crystal & space group & functional & remark & top optical phonon [cm-1] \\
\hline
MgLaZnIn & F-43m & PBEsol & without LO-TO splitting & 180 \\